At the rev-vdW-DF2 level, the band of the Si-O stretch of OH bonded to Si (mixed with the motion of the slab's own bonds; bend of OH bonded to Si; the lower in wavenumber of 2 such; one mode per cell) at the reacting site after the step O-HfI3* + H → O-HfI2* + HI (earlier: HfI4 binds at O-H and loses I as HI) on (101)-oriented alpha-cristobalite SiO₂ with 4.9 Q3 Si-OH surface sites per nm² (1.6 nm² surface cell) (remark: such values missed their lab check in r2SCAN+rVV10; the product may have lower forms; less sure, as it couples to atoms that were held) shows a harmonic frequency ω of 851 1/cm.
According to PBEsol, the band of the symmetric N-C stretch of CH3 bonded to N (one mode per cell) at the reacting site after the step SiMe3(NMe2) → SiMe3* + NMe2* on clean Ge(100)-p(2×2) with buckled dimers (1.3 nm² surface cell) (remark: the product may have lower forms) has a harmonic frequency ω of 949 1/cm.
At the PBEsol level, the band of the skeletal bend at N bonded to two C, Hf and Ru (one mode per cell) at the reacting site after the step Hf(NMe2)4 → Hf(NMe2)3* + NMe2* on (2×2)-O/Ru(0001), 0.25 ML in hcp hollow sites (1.0 nm² surface cell) (remark: such values missed their lab check in r2SCAN+rVV10; the product may have lower forms) shows a harmonic frequency ω of 431 1/cm.
According to r2SCAN, the scandium–nitrogen complex (Sc(Hf)–N(O)) in HZO in Pc (polar orthorhombic phase, Hf and Zr in alternate (001) planes, charge +1, at a 3-fold site of O, C1 symmetry, local vibrational mode: the only one, mainly a stretch of O-N) (remark: its lab check passed, but had no case like this) has a harmonic frequency ω of 958 1/cm, a harmonic frequency ω with nitrogen-15 substituted for the defect's nitrogen-14 atom of 941 1/cm and an ω_harm (¹⁶O→¹⁸O, one O at 1.40 Å from defect N) of 934 1/cm.